Within PBEsol on HSE06 geometries, an oxygen-site vacancy in rutile titania (charge 0, spin 1, about C1 symmetry, nucleus: Ti with 6 O at 1.98 to 2.05 Å, 7.52 Å from the atom with the most spin) (remark: hardly checked against measurements for such a metal; much of the isotropic part may be the PAW potential's error; the orbital term is left out, and may be large) is found to have an A_iso(⁴⁷Ti) of 6.55 MHz.